Crystal & System & Functional & Remark & Cu 2p core-level shift with respect to Cu_Ga in the -2 charge state [eV] & Cu 2p initial-state CLS vs. Cu_Ga (q = -2) [eV] & Final-state component of the Cu 2p CLS (vs. Cu_Ga with q = -2) [eV] \\
\hline
zinc-blende GaAs & defect pair of a Sn-on-Ga substitution and a Cu-on-Ga substitution, charge -1, atom: Cu with 4 As at 2.35 Å, part of the defect & r²SCAN ΔSCF & such values missed their lab check, which had only other elements; one k-point can split like atoms by about 0.3 eV & 0.32 & 0.33 & -0.01 \\